Calculated properties

## CdPb2HgSTe3 (No. 6)
DFT (r2SCAN) results
remark: doubtful: the cell and its end members may not have kept one structure
energy of mixing ΔE_mix (reference states: Cd3HgSTe3 and Pb3HgSTe3, both in space group Pm): 27.23 meV per atom